Within r2SCAN on r2SCAN+rVV10 geometries, a Ru atom (in C5H5Ru; bonded to 5 C, and to 3 O and Hf of the surface) of the adsorbed product of the step O-H* + RuCp2 → O-Ru(C5H5)* + CpH on hydroxylated m-HfO2(-111) with terminal and bridging OH coverages of 2.3 and 2.3 nm⁻² (coverage 0.76 per nm²) (remark: the product may have lower forms) is found to have a Bader charge of Ru (ground state) of 0.74 e, a Bader charge of Ru (with the core hole, counting its charge) of 0.57 e and an adsorbate's gain of Bader electrons with the core hole (which overstates the charge transfer) of 0.48.
Within RPBE ΔSCF on r2SCAN+rVV10 geometries, a C atom (bonded to 3 H and C; the highest in binding energy of 3 such) of gaseous di-sec-butylamine (HNsBu2) (isolated molecule) is found to have a core-level C 1s binding energy (from the vacuum level, calibrated to one measured line) of 290.48 eV and a core-level C 1s binding-energy shift (relative to C bonded to 4 H in gaseous CH4) of -0.36 eV.
The reaction H2O → OH* + H* (dissociative adsorption) on (2×2) oxygen-covered Ru(0001) surface at 1/4 monolayer coverage in hcp sites (1.01 nm² cell) was studied in RPBE//r2SCAN+rVV10 (remark: r2SCAN+rVV10 missed its lab check on barriers), where its activation barrier (from the adsorbed state) equals 0.78 eV, its transition-state energy (relative to the separated reactants) equals 0.45 eV and its reverse barrier equals 0.02 eV.
Within r2SCAN ΔSCF, an O atom (neighbours Ga at 1.91 Å (which has 4 O), In at 2.16 Å (5 O), In at 2.18 Å (6 O), In at 2.33 Å (6 O); 2.5 Å from the defect) at an O vacancy (charge 0; the missing O was bonded to 3 In and 1 Ga; nearest metals In at 2.1 Å, In at 2.1 Å, Ga at 2.2 Å, In at 2.4 Å and In at 2.6 Å) in amorphous multicomponent oxide with In, Ga and Zn cations in a mole ratio of 3:1:1 (remark: not checked against measurements; a learned potential made the glass; it may ionize in a larger cell) is found to have a core-level O 1s binding-energy shift (relative to its element's mean in the defect-free film) of 0.32 eV.
Within r2SCAN+rVV10//rev-vdW-DF2, atomic Cu adsorbed on Al-terminated θ-CuAl2(001) precovered with 4.1 CH3 per nm² (1.46 nm² cell) (remark: the same calculation in rev-vdW-DF2 missed its lab check on clean surfaces; the surface itself rearranges; an adsorbed atom has sunk below the surface) is found to have a formation energy (against Cu(s)) of -0.20 eV and a change in adsorption energy from the clean surface (positive if weaker) of -0.59 eV.
Within HSE06 (relaxed in HSE06), interstitial H in amorphous InGaZnO4 (168-atom sample no. 2) (remark: a learned potential made the glass; not checked against measurements; the RPA puts such levels lower in energy) is found to have a transition level below conduction band (+1/-1, between each charge's most stable site, counting only the hydride at -1) of -0.76 eV and a transition level below conduction band (+1/-1, between each charge's most stable site) of -0.66 eV.
Within transition-state theory on optB88-vdW//r2SCAN+rVV10, the reaction O-H* + HfCp2Me2 → O-Hf(C5H5)Me2* + CpH (HfCp2Me2 = bis(cyclopentadienyl)dimethylhafnium) on methylated a-SiO2 (SiOCH model) with 2.8 Si-CH3 and 1.4 OH per nm² (1.45 nm² cell, gas at 10 Pa) (remark: r2SCAN+rVV10 missed its lab check on sticking probabilities; one patch of a glass that a learned potential made; the slab may have a lower form; with estimated vibrations) is found to have a log10 of the rate constant of the reaction from the adsorbed state in s⁻¹ (250 °C) of 1.3.
Within HSE06, Al on Si's site next to a vacancy of N in beta-Si3N4 [P63/m] (charge -1, spin 1/2, on the N site with 3 Si at a mean 1.73 Å, about Cs symmetry, nucleus: Al with 3 N at 1.87 to 1.89 Å, part of the defect, 2.72 Å from the atom with the most spin) (remark: the isotropic part lacks core polarization) is found to have an isotropic ²⁷Al hyperfine coupling a of -47.5 MHz and an axial ²⁷Al hyperfine coupling b (A∥ = a + 2b) of 6.60 MHz.
Indium-site hafnium neighboring a vacancy on the indium sublattice in bixbyite indium sesquioxide [Ia-3] (in the lowest form on its migration path) was studied in PBEsol (remark: not checked against measurements), where its lowest principal value of the elastic dipole (positive if it expands the crystal) (charge -2, Fermi level at the valence band top) equals 0.7 eV, its middle principal value of the elastic dipole (positive if it expands the crystal) (charge -2, Fermi level at the valence band top) equals 2.4 eV and its highest principal value of the elastic dipole (positive if it expands the crystal) (charge -2, Fermi level at the valence band top) equals 6.1 eV.
Within DD-PBE0 on HSE06 geometries, aluminum-site magnesium neighboring interstitial hydrogen in alpha-aluminium oxide (charge +1, spin 1/2, about C1 symmetry, nucleus: Al with 6 O at 1.85 to 1.95 Å, 1.92 Å from the atom with the most spin) (remark: this charge is never the stable one; the isotropic part lacks core polarization) is found to have an isotropic ²⁷Al hyperfine coupling a of -17.1 MHz and an axial ²⁷Al hyperfine coupling b (A∥ = a + 2b) of 1.08 MHz.
Within binary-encounter-Bethe (BEB) theory on Hartree-Fock orbitals with an ωB97M-V threshold, gaseous ZrF2(OH)2 (name: difluorodihydroxozirconium) (remark: not checked against measurements; Hartree-Fock's electronic state may differ from DFT's) is found to have a total electron-impact ionization cross section at 15 eV of 0.236 Å², a total electron-impact ionization cross section at 20 eV of 1.49 Å², a total electron-impact ionization cross section at 30 eV of 4.19 Å², a total electron-impact ionization cross section at 50 eV of 6.97 Å², a total electron-impact ionization cross section at 70 eV of 8.18 Å² and a total electron-impact ionization cross section at 100 eV of 8.71 Å².
Within harmonic transition-state theory on rev-vdW-DF2, the reaction Ti(NH3)Br2* → Ti(HBr)(NH2)Br* on N/Ti-terminated TiN(100) (remark: this method missed its lab check on barriers) is found to have a log10 of the forward rate constant in s⁻¹ (200 °C) of -3.0, a log10 of the forward rate constant in s⁻¹ (300 °C) of -0.2, a log10 of the forward rate constant in s⁻¹ (400 °C) of 1.8 and a log10 of the backward rate constant in s⁻¹ (300 °C) of 10.7.
Within DD-PBE0 on r2SCAN geometries, indium interstitial in amorphous Si2N2O (charge +3, Fermi level at mid-gap, mean over cells' lowest sites) (remark: not checked against measurements; a learned potential made the glass; the guest binds to a flaw of the glass in some cells) is found to have a solution energy (against a free In atom) of 2.74 eV.
Within r2SCAN, polar orthorhombic (Pca21) HfO2 with N on 3.12% of the anion sites and compensating vacancies on 1.56% of the O sites (stress-free, Hf32O61N2 cell, uniform polarization reversal with the polar and spacer layers swapping roles) (remark: the same calculation in r2SCAN+rVV10 missed its lab check; another path to the same state is lower; real films switch at far lower fields) is found to have an intrinsic coercive field from the path's steepest slope (forward) of 19.5 MV/cm and an intrinsic coercive field from the path's steepest slope (backward) of 11.3 MV/cm.
Within r2SCAN, layered hexagonal GaN with Si donors on 12.5% of the cation sublattice and compensating metal-site vacancies on 4.17% of it, flat layers imposed (stress-free, one quasi-random Ga40Si6N48 cell) (remark: not checked against measurements) is found to have an energy relative to the wurtzite phase of 438.8 meV per formula unit.
Within r2SCAN, La-doped layered hexagonal Al0.67Sc0.33N (16.7% of cation sites, layers held flat) (clamped to the wurtzite phase's (0001) plane at -1% biaxial strain, one quasi-random Al24Sc16La8N48 cell) (remark: not checked against measurements) is found to have a lattice constant a of 3.389 Å and a lattice constant c of 4.991 Å.
gaseous C2HF (name: fluoroacetylene) was studied in binary-encounter-Bethe (BEB) theory on Hartree-Fock orbitals with an ωB97M-V threshold (remark: not checked against measurements), where its electron energy at the peak of the ionization cross section equals 86 eV.
Within ωB97M-V//PBE0-D3(BJ), the gas-phase reaction Al(EtCp) → Al(CH3) + cyclo[C(CH2)CHCHCHCH] (remark: this method missed its lab check on main-group barriers) is found to have an activation enthalpy at 298 K (one step) of 276.8 kJ/mol.
the C–Zr pair (neutral atoms, isolated) (lowest electronic state found, relative to the separate atoms) was studied in scalar-relativistic Hartree-Fock (remark: not checked against measurements), where its interaction energy (1.5 Å apart) equals 0.250 eV.
Within HSE06, monoclinic HfO2, space group P21/c, with Ti substituted on 3.12% of the cation sublattice (stress-free, one quasi-random Hf31TiO64 cell) (remark: not checked against measurements) is found to have a calculated band gap (counting any defect levels) of 4.7 eV.
polar orthorhombic (Pca21) ZrO2 with Sc on 6.25% of the cation sites and compensating vacancies on 1.56% of the O sites (clamped to the polar phase's (001) plane at -2% biaxial strain, in its own lowest orientation, one quasi-random Zr30Sc2O63 cell) was studied in HSE06 on r2SCAN+rVV10 geometries (remark: not checked against measurements), where its calculated band gap (counting any defect levels) equals 5.0 eV.
Within RPBE on r2SCAN geometries, aluminum-site gold in ruthenium monoaluminide (RuAl) [Pm-3m] (rich limits set by the pure elements or spontaneous vacancies, ignoring other compounds) (remark: not checked against measurements) is found to have a solution energy (Ru-rich, Au from bulk Au) of 1.39 eV and a solution energy (Al-rich, Au from bulk Au) of 2.66 eV.
C adsorbed on free-standing monolayer 1T-PtSe2 was studied in r2SCAN+rVV10 (remark: the same atoms are lower as another defect; such values missed their lab check), where its transition level above valence band (+1/0) equals 0.34 eV, its transition level below conduction band (+1/0) equals 1.23 eV, its transition level relative to the vacuum level (+1/0) equals -5.61 eV, its transition level above valence band (0/-1) equals 1.49 eV, its transition level below conduction band (0/-1) equals 0.09 eV and its transition level relative to the vacuum level (0/-1) equals -4.46 eV.
Within LDA, polar orthorhombic (Pca21) HfO2 with Al on 12.5% of the cation sites and compensating vacancies on 3.12% of the O sites, with the dopants filling adjacent cation planes in turn, normal to the polar phase's b axis (stress-free, Hf28Al4O62 cell, single domain, axis 1 the long one and 3 along the polarization as counted from fluorite) (remark: not checked against measurements) is found to have an elastic constant C44 of 91 GPa, an elastic constant C55 of 83 GPa and an elastic constant C66 of 124 GPa.
Within r2SCAN, the Ti_Cu–P_Cu defect pair in copper (Cu) [Fm-3m] (108-site supercell, 2.52 Å apart, on lattice sites 2.53 Å apart, sharing 4 host neighbours) (remark: this method missed its lab check on indium's pairs in Cu and Ag) is found to have a binding energy (positive if they attract) of 0.303 eV.
an adlayer of Al(CH3) on Ni(111) (0.85 nm² cell) was studied in rev-vdW-DF2, where its work function (5.9 per nm²) equals 4.34 eV, its mean Bader charge per adsorbate (5.9 per nm²) equals 1.13 e, its work function (7.1 per nm²) equals 4.34 eV, its mean Bader charge per adsorbate (7.1 per nm²) equals 1.13 e, its work function (8.3 per nm²) equals 4.31 eV and its mean Bader charge per adsorbate (8.3 per nm²) equals 1.10 e.
atomic H adsorbed on Ir(111) precovered with 3.9 CH3C per nm² (1.03 nm² cell) was studied in r2SCAN+rVV10//rev-vdW-DF2 (remark: the same calculation in rev-vdW-DF2 missed its lab check on clean surfaces), where its formation energy (against H2(g)) equals -0.57 eV and its change in adsorption energy from the clean surface (positive if weaker) equals 0.05 eV.
Si2H6 on the 2×1 reconstructed Si(100) surface terminated by one F per dimer atom (coverage 0.85 per nm², intact) was studied in RPBE-D3//r2SCAN+rVV10 (remark: not checked against measurements; at best metastable, as a reacted form is lower in r2SCAN+rVV10), where its adsorption energy (negative if bound) equals -0.20 eV.
Within LDA, a 5-layer stack of WS2 in AbA BcB AbA BaB CbC stacking (sites lettered from the bottom, anions in capitals) (remark: not checked against measurements) is found to have a lattice constant (fixed at the lone layer's) of 3.131 Å, an electrostatic potential step (vacuum above minus below) of 78.4 mV and an out-of-plane 2D polarization (positive upward) of 0.694 pC/m.
the gas-phase dissociative electron attachment e⁻ + Al(allyl)Me2 → Al(allyl)Me + CH3⁻ was studied in B2GP-PLYP-D3(BJ)//ωB97X-D3(BJ) (remark: not checked against measurements), where its thermochemical threshold energy at 0 K equals 3.41 eV.
Aluminum-site boron neighboring interstitial hydrogen in wurtzite aluminium nitride (charge +1, Cs symmetry) was studied in r2SCAN, where its bond length H-N (at the defect) equals 1.011 Å, its distance H···N (to the nearest acceptor that the defect's H faces) equals 2.351 Å, its mean distance from B to 3 N neighbours (for the defect's B) equals 1.529 Å and its net spin moment equals 0 μB.
an isolated pair of neutral N and Mo atoms (lowest electronic state found, relative to the separate atoms) was studied in scalar-relativistic LDA (remark: not checked against measurements), where its interaction energy (0.15 Å apart) equals 9677.2 eV, its interaction energy (0.2 Å apart) equals 5691.1 eV, its interaction energy (0.25 Å apart) equals 3615.6 eV, its interaction energy (0.3 Å apart) equals 2373.6 eV, its interaction energy (0.35 Å apart) equals 1611.1 eV and its interaction energy (0.4 Å apart) equals 1130.5 eV.